Crystal; Space group; Theory; Remark; ΔE_mix vs. P41212 TeO2 and P41212 SeO2 [meV/atom]
TeSe3O8; C2; r2SCAN; doubtful: the cell and its end members may not have kept one structure; -10.84
TeSeO4; C2221; r2SCAN; doubtful: the cell and its end members may not have kept one structure; 12.96
Te3SeO8; C2; MACE-MPA-0 (machine-learned potential); doubtful: the cell and its end members may not have kept one structure; -3.753